Computed values

Calculations on Zn2TaMoO6 (P21/m) with r²SCAN+U yield a calculated band gap of 2.5 eV.
With r²SCAN, we obtain for Ca3Pd2Zn3 (Cmcm) a nearest neighbours (Pd–Zn) of 2.54 Å, a nearest neighbours (Ca–Zn) of 3.02 Å and a nearest neighbours (Ca–Pd) of 3.07 Å.
With r²SCAN+rVV10, we obtain for monoclinic AgCeCsSe3 (P2_1/m, monoclinic) a hole mass (along b) of 0.53 m_e.
With r²SCAN+U, we obtain for orthorhombic DyNiSO7H3 (Pnma, orthorhombic) a formation energy of -1.9 eV/atom.